Compound	System	Functional	Remark	Result
low-density a-InGaZnO4 (ρ = 4.75 g/cm³)	In atom (bonded to 5 O at 2.04 to 2.23 Å), quenched, defect-free, sample ID 6	LAK on r²SCAN geometries	such values missed their lab check, which had only other elements; a learned potential made the glass	nuclear quadrupole interaction constant C_Q(¹¹⁵In) -144 MHz
amorphous In-Ga-Zn oxide (In:Ga:Zn = 1:3:6)	In atom (bonded to 6 O; 3.93 Å from the defect) at an O vacancy (charge +2; the missing O was bonded to 1 Ga and 3 Zn; nearest metals Zn at 2.1 Å, Ga at 2.3 Å, Zn at 2.5 Å, Zn at 2.6 Å and Zn at 3.1 Å)	r2SCAN meta-GGA	such values missed their lab check, which had only other elements; a learned potential made the glass; includes a lasting rearrangement of the glass	nuclear quadrupole interaction constant C_Q(¹¹⁵In) 138 MHz; EFG tensor asymmetry 0.28
amorphous In-Ga oxide (In:Ga = 3:1)	In atom (bonded to 5 O and 1 H; to 5 O without the defect; 1.97 Å from the defect) at an O vacancy holding one H (charge +1; as H on metal; the missing O was bonded to 3 In and 1 Ga; nearest metals In at 2.0 Å, In at 2.2 Å, In at 2.3 Å, Ga at 2.9 Å and In at 3.7 Å)	HSE06 on r²SCAN geometries	such values missed their lab check, which had only other elements; a learned potential made the glass	nuclear quadrupole interaction constant C_Q(¹¹⁵In) 210 MHz
amorphous oxide with a metal composition of In:Ga:Zn = 1:1:4	In atom (bonded to 5 O; 3.99 Å from the defect) at an O vacancy (charge 0; the missing O was bonded to 4 Zn; nearest metals Zn at 1.7 Å, Zn at 1.9 Å, Zn at 1.9 Å, Zn at 3.0 Å and In at 3.4 Å)	HSE06 on r²SCAN geometries	such values missed their lab check, which had only other elements; a learned potential made the glass	nuclear quadrupole interaction constant C_Q(¹¹⁵In) -193 MHz
amorphous ternary oxide containing indium and gallium in a mole ratio of 1 to 1	In atom (bonded to 5 O; 3.50 Å from the defect) at interstitial H (charge -1; as a hydroxyl; nearest metals Ga at 2.5 Å, In at 2.6 Å, Ga at 2.8 Å, In at 3.2 Å and In at 3.3 Å)	HSE06 on r²SCAN geometries	such values missed their lab check, which had only other elements; a learned potential made the glass; metals trap two of the electrons, and in HSE06 such forms are almost never as stable as charge +1	nuclear quadrupole interaction constant C_Q(¹¹⁵In) -170 MHz
amorphous oxide with a metal composition of In:Ga:Zn = 1:2:1	In atom (neighbours O at 2.06, 2.09, 2.12, 2.17 and 2.37 Å; nearest metal Zn at 2.86 Å; 3.92 Å from the defect) at an O vacancy (charge +2; the missing O was bonded to 1 In and 2 Ga; nearest metals In at 1.8 Å, Ga at 1.9 Å, Ga at 2.2 Å, Ga at 3.5 Å and Zn at 3.7 Å)	LAK on r²SCAN geometries	such values missed their lab check, which had only other elements; a learned potential made the glass; includes a lasting rearrangement of the glass	nuclear quadrupole interaction constant C_Q(¹¹⁵In) 232 MHz; EFG tensor asymmetry 0.38
amorphous oxide with a metal composition of In:Ga:Zn = 4:2:3	In atom (bonded to 5 O; 3.50 Å from the defect) at interstitial H (charge -1; as a hydroxyl; nearest metals Zn at 2.3 Å, Ga at 2.5 Å, Zn at 2.6 Å, In at 2.8 Å and Zn at 2.9 Å)	HSE06 on r²SCAN geometries	such values missed their lab check, which had only other elements; a learned potential made the glass; it may ionize in a larger cell; metals trap two of the electrons, and in HSE06 such forms are almost never as stable as charge +1; includes a lasting rearrangement of the glass	nuclear quadrupole interaction constant C_Q(¹¹⁵In) -204 MHz
amorphous oxide with a metal composition of In:Ga:Zn = 1:3:2	In atom (bonded to 5 O; 3.75 Å from the defect) at interstitial H (charge +1; as a hydroxyl; nearest metals Ga at 2.5 Å, Zn at 2.7 Å, In at 2.8 Å, Ga at 3.4 Å and Ga at 3.4 Å)	r2SCAN meta-GGA	such values missed their lab check, which had only other elements; a learned potential made the glass	nuclear quadrupole interaction constant C_Q(¹¹⁵In) -306 MHz; EFG tensor asymmetry 0.84
amorphous oxide with a metal composition of In:Ga:Zn = 2:1:1	In atom (bonded to 7 O; 3.64 Å from the defect) at an O vacancy holding two H (charge 0; as two H on metals; the missing O was bonded to 3 In and 1 Zn; nearest metals In at 2.0 Å, In at 2.2 Å, In at 2.3 Å, Zn at 3.1 Å and Ga at 3.6 Å)	HSE06 on r²SCAN geometries	such values missed their lab check, which had only other elements; a learned potential made the glass	nuclear quadrupole interaction constant C_Q(¹¹⁵In) -105 MHz
In2O3 (amorphous)	In atom (with a share of the trapped electrons; neighbours O at 2.16, 2.20, 2.27 and 2.33 Å; nearest metal In at 2.85 Å; 4.42 Å from the defect) at interstitial H (charge -1; as a hydroxyl; nearest metals In at 2.2 Å, In at 2.4 Å, In at 2.5 Å, In at 3.0 Å and In at 3.4 Å)	HSE06 on r²SCAN geometries	such values missed their lab check, which had only other elements; a learned potential made the glass; it may ionize in a larger cell; metals trap two of the electrons, and in HSE06 such forms are almost never as stable as charge +1	nuclear quadrupole interaction constant C_Q(¹¹⁵In) -218 MHz; EFG tensor asymmetry 0.32
amorphous oxide with a metal composition of In:Ga:Zn = 3:2:1	In atom (bonded to 6 O at 2.11 to 2.57 Å), quenched, defect-free, sample ID 2	r²SCAN with semicore states	such values missed their lab check, which had only other elements; a learned potential made the glass	nuclear quadrupole interaction constant C_Q(¹¹⁵In) 298 MHz
amorphous ternary oxide containing indium and zinc in a mole ratio of 1 to 1	In atom (bonded to 6 O at 2.12 to 2.62 Å), quenched, defect-free, sample ID 3	HSE06 on r²SCAN geometries	such values missed their lab check, which had only other elements; a learned potential made the glass	nuclear quadrupole interaction constant C_Q(¹¹⁵In) -235 MHz